r2SCAN gives Sr2AgAuO4 (#12) (+1% (100) biaxial strain, out-of-plane dimension fixed) an E_strained − E_unstrained of 1.832 meV atom⁻¹ and an average in-plane stress (tensile positive) of 1.847 GPa.
PBEsol predicts that wurtzite ZnTe (P63mc) (+0.75% uniaxial strain along [11-20]) has an E_strained − E_unstrained of 0.283 meV atom⁻¹ and a tension-positive uniaxial stress of 0.482 GPa.
optB86b-vdW gives Pd2In3 (#164) (-0.8% isotropic strain within the (0001) plane) (remark: doubtful: the k-mesh, or the interpolation on it, may be too coarse) an E_strained − E_unstrained of 1.301 meV atom⁻¹ and an average in-plane stress (tensile positive) of -1.288 GPa.
PBEsol predicts that ZnCd2Se3 (#156) (ε_[0001] = -1%, uniaxial) has an E_strained − E_unstrained of 0.581 meV atom⁻¹ and a tension-positive uniaxial stress of -0.708 GPa.
r2SCAN+D3(BJ) predicts that 1T-hafnium diselenide (#164) (+1.5% (0001) biaxial strain, out-of-plane dimension fixed) has an E_strained − E_unstrained of 5.026 meV atom⁻¹ and an average in-plane stress (tensile positive) of 2.162 GPa.
SCAN+rVV10 gives Ga4P3As (#156) (+1% isotropic strain within the (11-20) plane) an E_strained − E_unstrained of 2.826 meV atom⁻¹ and an average in-plane stress (tensile positive) of 1.904 GPa.
r2SCAN gives CdZn5S4Se2 (#156) (under +1.12% shear between [11-20] and [1-100]) an E_strained − E_unstrained of 0.241 meV atom⁻¹ and a shearing stress of 0.322 GPa.
PBEsol gives chalcopyrite copper aluminum ditelluride (-3% isotropic strain within the (100) plane) an E_strained − E_unstrained of 11.64 meV atom⁻¹ and an average in-plane stress (tensile positive) of -2.380 GPa.
SevenNet-0 (machine-learned potential) gives Co2FeAl (#225) (-1% isotropic strain within the (001) plane) an E_strained − E_unstrained of 1.077 meV atom⁻¹ and an average in-plane stress (tensile positive) of -1.455 GPa.
PET-MAD-S 1.6 (machine-learned potential) gives Y2In2S (R-3m) (+2% biaxial strain in the (0001) plane, other dimensions held) an E_strained − E_unstrained of 7.188 meV atom⁻¹ and an average in-plane stress (tensile positive) of 2.088 GPa.
r2SCAN gives InAlSb2 (#115) (-1.6% isotropic strain within the (001) plane) an E_strained − E_unstrained of 4.001 meV atom⁻¹ and an average in-plane stress (tensile positive) of -1.263 GPa.
r2SCAN gives Cs2SrF4 (#139) (+1% isotropic strain within the (001) plane) an E_strained − E_unstrained of 1.067 meV atom⁻¹ and an average in-plane stress (tensile positive) of 0.697 GPa.